Simulation summary

At the rev-vdW-DF2 level, the reaction SiN(CH3)2* → N(CH3)2* + Si* on Ru/Si-terminated CsCl-type RuSi(110) precovered with 14.4 Si per nm² (0.97 nm² cell) (remark: the surface itself rearranges) shows a N-Si separation at the saddle point for the dissociating bond of 2.39 angstrom, a ν‡ (magnitude of the imaginary frequency, fixed slab) of 125 1/cm, a net adsorbate charge at the transition state from Bader analysis of -0.38 e and a ZPE correction to the forward barrier of -0.03 eV.
According to rev-vdW-DF2, the reaction SiH3N(CH3)2* → N(CH3)2* + SiH3* on Ni-terminated δ-Ni2Si(100) (axes b < a < c) precovered with 5.7 Cl per nm² (1.05 nm² cell) (remark: the layer rearranges into a higher form than its reference, and a lower one may exist) has a N-Si separation at the saddle point for the dissociating bond of 2.12 angstrom, a ν‡ (magnitude of the imaginary frequency, fixed slab) of 228 1/cm, a net adsorbate charge at the transition state from Bader analysis of 0.04 e and a ZPE correction to the forward barrier of 0.07 eV.
According to rev-vdW-DF2, the reaction SiH3N(CH3)2* → N(CH3)2* + SiH3* on Si-terminated PtSi(011) (axes b < a < c) precovered with 3.8 PF3 per nm² (1.58 nm² cell) (remark: the barrier may be far too high, as the path may not begin at the reactant's lowest pose; counts from the reactant's rearranged layer; the top may be too high, as its layer is in a higher form than the reactant's) has a N-Si separation at the saddle point for the dissociating bond of 2.05 angstrom, a ν‡ (magnitude of the imaginary frequency, fixed slab) of 245 1/cm, a net adsorbate charge at the transition state from Bader analysis of -0.19 e and a ZPE correction to the forward barrier of -0.04 eV.